When AlCoF6 [R-3, no. 148] is calculated with r²SCAN, the D_calc is 3.685 g/cc, the nearest-neighbor distance averaged over all atoms is 1.819 Å, the a-axis lattice constant is 4.921 Å, the c lattice constant is 12.89 Å and the ⟨dNN⟩ (Co site, 6-fold coordination) is 1.911 Å.
We ran r²SCAN on InAu5Al [P4/mmm] and found that its D_calc is 14.53 g/cc, its nearest-neighbor distance averaged over all atoms is 2.699 Å, its a-axis lattice constant is 4.298 Å, its c lattice constant is 6.966 Å and its ⟨dNN⟩ (In site, 12-fold coordination) is 2.981 Å.
When Ba2CrO6Sb [Fm-3m, no. 225] is calculated with PBEsol, the D_calc is 7.012 g/cc, the nearest-neighbor distance averaged over all atoms is 2.168 Å, the a-axis lattice constant is 8.019 Å and the ⟨dNN⟩ (Ba site, 12-fold coordination) is 2.835 Å.
When Al5In [Pmmm, no. 47] is calculated with r²SCAN, the D_calc is 3.905 g/cc, the nearest-neighbor distance averaged over all atoms is 2.785 Å, the a-axis lattice constant is 2.960 Å, the lattice parameter b is 4.001 Å, the c lattice constant is 8.967 Å and the ⟨dNN⟩ (In site, 12-fold coordination) is 3.035 Å.
We ran r²SCAN on AlRbTe2 [I4/mcm, no. 140] and found that its D_calc is 4.372 g/cc, its nearest-neighbor distance averaged over all atoms is 2.870 Å, its a-axis lattice constant is 8.915 Å, its c lattice constant is 7.027 Å and its ⟨dNN⟩ (Rb site, 10-fold coordination) is 3.736 Å.
We ran r²SCAN on MgIn2SiO6 [R3] and found that its D_calc is 6.041 g/cc, its nearest-neighbor distance averaged over all atoms is 1.891 Å, its a-axis lattice constant is 5.165 Å, its c lattice constant is 13.49 Å and its ⟨dNN⟩ (Mg site, 3-fold coordination) is 2.014 Å.
We ran r²SCAN on Li2SnN2 [P-3m1] and found that its D_calc is 5.332 g/cc, its nearest-neighbor distance averaged over all atoms is 2.094 Å, its a-axis lattice constant is 3.260 Å, its c lattice constant is 5.435 Å and its ⟨dNN⟩ (Sn site, 6-fold coordination) is 2.248 Å.
When Ac2AlInTe4 [Pm, no. 6] is calculated with r²SCAN, the D_calc is 6.924 g/cc, the nearest-neighbor distance averaged over all atoms is 3.043 Å, the a-axis lattice constant is 6.563 Å, the lattice parameter b is 4.698 Å, the c lattice constant is 9.167 Å and the angle between the a and c axes of the conventional cell is 110.2 deg.